First-principles data

When the (100) surface of Sc2RuAg3 in P4/mmm (ending in half a plane of Sc2Ag over RuAg2) is calculated with DFT (r2SCAN), the surface energy per unit area is 1.60 J m-2.
When a (110)-oriented surface of B1 yttrium monotelluride (half a plane of YTe termination above YTe) is calculated with r2SCAN+rVV10, the surface energy per unit area is 0.82 J m-2.